First-principles data

Q: What does r2SCAN give for diffusion of interstitial gallium in titanium disilicide in Cmcm (cell edges ordered a < c < b)?
A: The transition-state gallium magnetic moment is 0 μB, the transition-state relaxation volume is 25.9 Å^3, the nearest gallium-silicon distance at the transition state is 2.25 Å and the nearest gallium-titanium distance at the transition state is 2.52 Å.

Q: What does r2SCAN give for diffusion of interstitial gallium in niobium diboride in P6/mmm?
A: The Ga magnetic moment in the lowest-energy configuration is 0 μB, the ΔV_rel (ground state) is 21.3 Å^3 and the shortest Ga-B distance in the lowest-energy state is 1.99 Å.